With r²SCAN, we obtain for Ga4P2AsSb [P3m1] (-1.5% biaxial strain in the (0001) plane) a lattice parameter a of 3.939 Å, a c lattice constant of 13.29 Å, a ρ_calc of 4.997 g/cm^3, a mean nearest-neighbour (NN) spacing of 2.400 Å, a distance from phosphorus to the closest atom in its first coordination shell of 2.351 Å and a largest P–ligand distance in the first coordination shell of 2.396 Å.
With WC, we obtain for monoclinic manganese tungsten oxide (MnWO4) [No. 13] a magnetization M of 0.83 μ_B/atom.